| Formula | System | Functional | Remark | Passivation reaction energy (negative if exothermic) exchanging atoms with Ge and fcc Al (Fermi level at mid-gap of Al0.25Ga0.75N) [eV] |
|---|---|---|---|---|
| Ge replacing a dangling-bond Al atom whose three back-bonds go to N, near the Si3N4/Al0.25Ga0.75N interface on the polar faces of Al0.25Ga0.75N | depth 0.7 Å in Al0.25Ga0.75N from interface 1 between metal-polar (0001) Al0.25Ga0.75N and Si3N4 | HSE06 hybrid DFT | one site in one model; a hybrid's energy for a metal is a doubtful reference; not checked against measurements | 2.52 |